First-principles data

Sr3Bi2Fe2O9 in Aem2 by r²SCAN+U → crystallographic density D_x 6.22 g/cm3, decomposition energy ΔE_d (compound minus competing phases) 17 meV/atom
BaHPO4·H2O in P21, no. 4 by HSE06 → theoretical smallest direct gap 6.82 eV
ScTiNi2Si2 in Pmn21, no. 31 by r2SCAN → volume per atom 13.8 Å^3/atom
RbErZnO3 in P63/mmc by HSE06 (remark: 4f levels left out) → theoretical band gap E_g 4.26 eV
MgCuAs in F-43m by r2SCAN → heat of formation -0.40 eV/atom
NdMg7C2 in P4/mmm by the learned potential PET-OMat, at its own relaxed structure and not DFT's → MLIP-relaxed volume 21.20 Å^3/atom, formation energy ΔE_f with structures relaxed and evaluated by a machine-learned interatomic potential 0.034 eV/atom, MLIP energy above competing phases (MLIP-relaxed structures) 80 meV/atom
ThIrAl in Pnma, no. 62 by r2SCAN → net spin moment 0.00 μB per atom
AgFe2VO6 in I212121, no. 24 by PBE → volume per atom 16.7 Å^3/atom
LaCoIn5 in P4/mmm, no. 123 by r2SCAN → volume per atom 23.4 Å^3/atom
GdIn in P4/mmm, no. 123 by r2SCAN → bulk modulus B 58 GPa
Ce2AlSi3 in Imm2, no. 44 by r2SCAN → volume per atom 21.4 Å^3/atom
Mn3Zn2Al in P-3m1, no. 164 by r2SCAN → heat of formation -0.15 eV/atom
AcBO3 in Pnma, no. 62 by r2SCAN → theoretical band gap E_g 5.64 eV
CuCo2S3 in C2221, no. 20 by r2SCAN → crystallographic density D_x 4.43 g/cm3, decomposition energy ΔE_d (compound minus competing phases) 35 meV/atom, crystal binding energy relative to isolated atoms 4.13 eV/atom, electronic DOS g(E_F) 0.70 per eV per atom
Cs4BiO3I in P3m1 by r²SCANh → theoretical band gap E_g 4.08 eV
TmIrPt in Imma, no. 74 by PBE → heat of formation -0.93 eV/atom